the reaction MoO2(acac)2* → MoO2(acac)* + acac* on Mo(110) precovered with 1.1 acac per nm², 1.75 nm² cell, acac: acetylacetonate by rev-vdW-DF2 (remark: the barrier may be far too high, as the path may not begin at the reactant's lowest pose; the search may have missed a lower arrangement of the layer) -> transition-state Mo–O bond length for the bond being broken 2.67 angstrom, magnitude of the imaginary frequency at the transition state in the rigid-slab approximation 15 cm^-1, total net Bader charge of the adsorbed species in the TS geometry -3.22 e, ZPE correction to the forward barrier -0.02 eV
reaction Mo(CO)* → Mo* + CO* on Mo/Si-terminated tetragonal MoSi2(110) by rev-vdW-DF2 -> transition-state Mo–O bond length for the bond being broken 2.88 angstrom, magnitude of the imaginary frequency at the transition state in the rigid-slab approximation 44 cm^-1, total net Bader charge of the adsorbed species in the TS geometry -0.55 e, ZPE correction to the forward barrier 0.00 eV